Simulation summary

The neutral Co vacancy in Co4InSe8 [F-43m] (26-atom cell, from the pure elements) was studied in r²SCAN, where its defect formation energy equals 2.5 eV.
A neutral H interstitial in HfCuGaAl [Pmmm] (32-atom cell, from the pure elements) was studied in N12 (remark: doubtful: it includes the strain energy of another functional's geometry), where its defect formation energy equals 0.2 eV.
Within GAM, neutral interstitial In in Mg9In2Sn [P4/mmm] (24-atom cell, from the pure elements) (remark: doubtful) is found to have a defect formation energy of 2.8 eV.
A neutral N vacancy in Zr3N [R-3c] (32-atom cell, N-rich) was studied in HSE (remark: doubtful: it includes the strain energy of another functional's geometry), where its defect formation energy equals 3.9 eV.